Calculated properties

| Compound | Space group | System | lab value | Method | Compression modulus [GPa] |
|---|---|---|---|---|---|
| Li2IrO3 | C2/m | - | - | PET-OMat-S (machine-learned potential) | 45 |
| IrAl | Pm-3m | on the lattice of CoAl | - | SevenNet-l3i5 (machine-learned potential) | 510 |
| Ti4In2CO | P-3m1 | - | - | MACE-MPA-0 (machine-learned potential) | 137 |
| B2 LuAu | Pm-3m | on the lattice of YAu | - | DFT (PBEsol) | 80 |
| AlGaP2 | P3m1 | - | - | PET-OMat-S (machine-learned potential) | 79 |
| AgCuAl4 | P4/mmm | - | - | MACE-MPA-0 (machine-learned potential) | 73 |
| Zr3VB4 | Pm | - | - | PET-OMat-S (machine-learned potential) | 179 |
| Tl2SbBi | P4/mmm | - | - | PBE+D3(BJ) | 44 |
| Li3Hg | Fm-3m | - | - | revPBE | 33 |
| Mo | Im-3m | - | bulk modulus 272.5 GPa (bcc) | r2SCAN+rVV10 | 279 |
| cinnabar HgTe | - | - | HgTe (zincblende, F-43m): bulk modulus 42.3 GPa | DFT (PBEsol) | 32 |
| PdAg2Cu3Sn2 | Pm | - | - | PET-OMAD-S (machine-learned potential) | 116 |